DFT results

CsKSc8Ti2B16O4 in P2/m / r2SCAN+rVV10 / compression modulus 173 GPa
Gd15Ti9O40 in Pm / DFT-r2SCAN / mass per unit volume 6.49 g/cm³ / energy relative to competing phases 22 meV per atom / cohesive energy (E_coh) 6.99 eV/atom
AlSbSiO6 in P42nm / DFT-r2SCAN / compression modulus 252 GPa
Li4CuGa2SbS8(102) surface in P-42m / DFT-r2SCAN (remark: may be polar) / surface energy γ 0.5 J/m2
Zr2TaGa in Fm-3m / DFT-r2SCAN / largest atomic magnetic moment 0.44 μ_B / volume magnetization μ_0M 0.11 T / abs(P(E_F)) 27 % / energy gain of the FM state over the most stable alternative spin configuration 10 meV per magnetic atom
SrMnHf2S6 in C2/m, neutral vacancy on the sulfur sublattice (VS) / DFT-r2SCAN / vacancy-induced change in total magnetic moment 0.25 μ_B
VWO4 in Pbcn, neutral vacancy on the oxygen sublattice (v_O) / DFT-r2SCAN / vacancy-induced change in total magnetic moment 1.13 μ_B
HfTaB3(101) surface in Cmcm / DFT-r2SCAN / E_vac − E_F 4.1 eV
Ce3HfO8 in C2/c / DFT-r2SCAN / shear modulus of elasticity 67 GPa / Young's modulus 176 GPa
Rb2Ni9In11 in R-3m / r2SCAN+rVV10 / mass per unit volume 7.22 g/cm³ / energy relative to competing phases 11 meV per atom / cohesive energy (E_coh) 3.62 eV/atom / DOS(E_F) 0.46 per eV per atom
Ba3Sr6Mg6Cu6As4P8(10-2) surface in C2/m / DFT-r2SCAN / surface energy γ 0.8 J/m2
KScO2 in R-3m / DFT-HSE06 / formation energy -2.9 eV/atom
In8Al4SbAs11 in Cm / r2SCAN+rVV10 / volume per atom 27 Å³/atom
Ra2ZnTeO6 in Fm-3m / DFT-r2SCAN / mass per unit volume 8.67 g/cm³ / energy relative to competing phases -6 meV per atom / cohesive energy (E_coh) 4.47 eV/atom
A15 Nb3Ir(321) surface / DFT-r2SCAN / E_vac − E_F 3.9 eV
RbGd2H2O2(0001) surface in P63/mmc / DFT-r2SCAN / surface energy γ 0.2 J/m2
KScSe2 in R-3m / DFT-r2SCAN / formation energy -1.9 eV/atom
LaTaOF6 in P21 / DFT-HSE06 / calculated smallest direct gap 6.73 eV
RuOsS4(010) surface in P21/c, against: TiO2 / band alignment (HSE06, as a correction to r2SCAN+rVV10) / conduction-band discontinuity ΔE_c with respect to rutile TiO2 (HSE06) 0.42 eV / HSE06 valence band offset E_v(rutile TiO2) − E_v(material) -2.77 eV / lower of the electron and hole barriers from rutile TiO2 at the HSE06 level -2.77 eV
Zr3Ta2Si3C in P63/mcm, (11-20) surface / DFT-r2SCAN / E_vac − E_F 4.4 eV
Mg2CdS3 in P-3m1 / DFT-HSE06 / calculated VBM–CBM gap 2.7 eV
Cs4Au3 in R-3m / vdW-DF-cx / mass per unit volume 5.02 g/cm³ / energy relative to competing phases 82 meV per atom / DOS(E_F) 0.31 per eV per atom
In3SbAs2 in Cmc21 / DFT-HSE06 / calculated VBM–CBM gap 0.4 eV
stannite Ag2CdGeSe4 / DFT-r2SCAN / compression modulus 53 GPa